Calculated properties

With r2SCAN+rVV10 on rescaled r2SCAN geometries, we obtain for the V_C–N complex in hexagonal WC (tungsten carbide) (space group P6̄m2) (N coordination: 6 W + 2 C) (remark: not checked against measurements) a vacancy trapping energy of interstitial nitrogen neglecting zero-point energy (positive when trapping is favorable) of 7.74 eV and a trapping energy of interstitial nitrogen at the vacancy (positive if trapping is favourable, including r2SCAN zero-point energy) of 7.80 eV.

With RPBE on rescaled r2SCAN geometries, we obtain for the V_C–N complex in hexagonal V₂AlC (vanadium aluminum carbide) (space group P6₃/mmc) (N at a site neighboring 6 V) (remark: not checked against measurements) a vacancy trapping energy of interstitial nitrogen neglecting zero-point energy (positive when trapping is favorable) of 2.86 eV and a trapping energy of interstitial nitrogen at the vacancy (positive if trapping is favourable, including r2SCAN zero-point energy) of 2.86 eV.